Simulation summary

ThSiSe (I4/mmm), neutral Se vacancy, 30-atom cell, from the pure elements
functional: r2SCAN meta-GGA
formation enthalpy: 4.25 eV